Calculated properties

HISS gives Cu2HfSSe2 (C2/m, no. 12) a calculated smallest direct gap of 1.965 eV.
DFT (r2SCAN) predicts that the (11-20) facet of AlCdSSb (R3m, no. 160) (8.5 Å film) has a surface energy of 0.5 J/m2.